First-principles data

Cmcm ZrGe2(010) on P63/mmc Ho(10-10) / r²SCAN+rVV10 / interface separation energy 3.49 J m⁻² / minimum atom–atom distance between film and substrate 2.83 Å / contact potential difference 1.50 eV
hexagonal CdS(10-10) grown on cubic GaAs(111)B / r²SCAN+rVV10 with HSE06 band edges / Ev(film) - Ev(substrate) -1.01 eV / Ec(film) - Ec(substrate) -0.127 eV
film of cubic CdS(100) on orthorhombic KAuO2(010) / r²SCAN+rVV10 / interface separation energy 0.638 J m⁻² / minimum atom–atom distance between film and substrate 2.37 Å / interface dipole barrier 2.77 eV
Fm-3m ThN(110) on P21/c SrNb2O6(101) / r²SCAN+rVV10 with HSE06 band edges (remark: this method failed a lab check: a barrier's change between two metals on one substrate) / n-SBH 0.240 eV / p-SBH 4.27 eV
F-43m HoAuSn(110) on P42/mnm SnO2(110), fit 2 / r²SCAN+rVV10 with HSE06 band edges (remark: 4f levels left out) / Ev(film) - Ev(substrate) 3.66 eV / Ec(film) - Ec(substrate) 0.844 eV
film of α-SnWO4(010) on trigonal Se(10-10), lattice match 2 / r²SCAN+rVV10 / interface separation energy 0.249 J m⁻² / minimum atom–atom distance between film and substrate 3.19 Å / interface dipole barrier 0.0953 eV
film of L12 HfIr3(110) on cubic La2O3(110) / r²SCAN+rVV10 / minimum atom–atom distance between film and substrate 2.04 Å / interface dipole barrier 2.70 eV
YOI/TiNBr van der Waals heterostructure / r²SCAN+rVV10 with HSE06 band edges / Ec(top layer) - Ec(bottom layer) 2.97 eV